When monoclinic Sc2HfCo2 in C2/c is calculated with r2SCAN, the V_zz at the Sc nucleus is 2.29 ×10²¹ V/m², the Sc-site field-gradient asymmetry parameter is 0.92, the absolute value of eQV_zz/h at the scandium nucleus is 12.2 MHz, the highest Sc NQR frequency is 2.37 MHz, the V_zz at the Hf nucleus is -22.9 ×10²¹ V/m² and the Hf-site field-gradient asymmetry parameter is 0.65.